Zr₂TiS₄Se₂ (No. 8); r2SCAN+D3(BJ); enthalpy of formation: -1.65 eV atom⁻¹
AlTaO₄ (No. 13); MACE-MPA-0 (machine-learned potential); enthalpy of formation: -3.09 eV atom⁻¹
Fe₅Co₃NiPd (No. 8); SCAN+rVV10 (remark: doubtful: it includes the strain energy of another functional's geometry); enthalpy of formation: -0.14 eV atom⁻¹
AgCd₂GaSe₄ (No. 8); PBEsol+D3(BJ) (remark: doubtful: it includes the strain energy of another functional's geometry); enthalpy of formation: -0.33 eV atom⁻¹
CaZnW₂O₈ (No. 82); GGA-PBEsol; enthalpy of formation: -2.25 eV atom⁻¹
LuScInF₇ (No. 71); N12 (remark: doubtful: it includes the strain energy of another functional's geometry); enthalpy of formation: -3.58 eV atom⁻¹
Hf₂TiSnZn₂N₂ (No. 38); optB86b-vdW (remark: doubtful: it includes the strain energy of another functional's geometry); enthalpy of formation: -0.53 eV atom⁻¹
Hf2ZrS3Se3 (R3); rev-vdW-DF2; enthalpy of formation: -1.54 eV atom⁻¹
CaPd₄Bi₂ (No. 136); TM (remark: doubtful: it includes the strain energy of another functional's geometry); enthalpy of formation: -0.42 eV atom⁻¹
Cu2TeCl6 (R-3); mBEEF (remark: doubtful: it includes the strain energy of another functional's geometry); enthalpy of formation: -0.66 eV atom⁻¹
Mn₃Re₃Cd₂Ge₄ (No. 65); GGA-PBEsol; enthalpy of formation: 0.23 eV atom⁻¹
Fr8Pd4Sb3As (Imm2); GGA-PBEsol; enthalpy of formation: -0.26 eV atom⁻¹